{"compound": "In4Hf2SnO12", "space_group": "P1, No. 1", "method": "r²SCAN", "mean bond length at the Hf site for 6-fold coordination [Å]": 2.102}
{"compound": "ordered Hf0.5Zr0.5MoO5", "space_group": "P-1, No. 2", "method": "r²SCAN", "mean bond length at the Hf site for 6-fold coordination [Å]": 2.085}
{"compound": "Mg2Cu2HfSiO8", "space_group": "C2/m, No. 12", "method": "r²SCAN", "mean bond length at the Hf site for 6-fold coordination [Å]": 2.057, "mean bond length at the Si site for 6-fold coordination [Å]": 1.833}
{"compound": "Hf2TaCo4Ge2Si2", "space_group": "Imm2, No. 44", "method": "r²SCAN", "mean bond length at the Hf site for 6-fold coordination [Å]": 2.714}
{"compound": "Ti2HfSnS8", "space_group": "P-1, No. 2", "method": "r²SCAN+D3(BJ)", "mean bond length at the Hf site for 6-fold coordination [Å]": 2.523}
{"compound": "HfSSe", "space_group": "Cm", "method": "HSE06+D3", "mean bond length at the Hf site for 6-fold coordination [Å]": 2.596}
{"compound": "ordered Hf2.75Ti0.25N4", "space_group": "Pm, No. 6", "method": "HSE", "mean bond length at the Hf site for 6-fold coordination [Å]": 2.218, "mean bond length at the Ti site for 6-fold coordination [Å]": 2.154}
{"compound": "HfGeO4", "space_group": "P21/c, No. 14", "method": "r²SCAN", "mean bond length at the Hf site for 6-fold coordination [Å]": 2.067}
{"compound": "Li2HfZr3N6", "space_group": "Cm", "method": "r²SCAN", "mean bond length at the Hf site for 6-fold coordination [Å]": 2.220, "mean bond length at the Zr site for 6-fold coordination [Å]": 2.242}
{"compound": "Hf2NbTe6", "space_group": "C2/m, No. 12", "method": "r²SCAN+D3(BJ)", "mean bond length at the Hf site for 6-fold coordination [Å]": 2.865}
{"compound": "ordered Hf1.5Ti0.5MoC2N", "space_group": "C2, No. 5", "method": "r²SCAN", "mean bond length at the Hf site for 6-fold coordination [Å]": 2.247, "mean bond length at the Ti site for 6-fold coordination [Å]": 2.193}
{"compound": "Hf2ZrSSe3Te2", "space_group": "Cm, No. 8", "method": "r²SCAN+D3(BJ)", "mean bond length at the Hf site for 6-fold coordination [Å]": 2.707, "mean bond length at the Zr site for 6-fold coordination [Å]": 2.753}
{"compound": "ordered Hf1.5Zr0.5SnS2Se4", "space_group": "Cm, No. 8", "method": "r²SCAN+D3(BJ)", "mean bond length at the Hf site for 6-fold coordination [Å]": 2.642, "mean bond length at the Zr site for 6-fold coordination [Å]": 2.630}
{"compound": "HfTiS4", "space_group": "Imma", "method": "r²SCAN", "mean bond length at the Hf site for 6-fold coordination [Å]": 2.528}
{"compound": "Hf2PtS6", "space_group": "C2/m, No. 12", "method": "r²SCAN+D3(BJ)", "mean bond length at the Hf site for 6-fold coordination [Å]": 2.530}
{"compound": "ordered Hf0.25Ti0.75O2", "space_group": "Immm, No. 71", "method": "HSE", "mean bond length at the Hf site for 6-fold coordination [Å]": 2.063}
{"compound": "ordered Hf0.75Ti0.25C", "space_group": "Cmce, No. 64", "method": "r²SCAN", "mean bond length at the Hf site for 6-fold coordination [Å]": 2.336}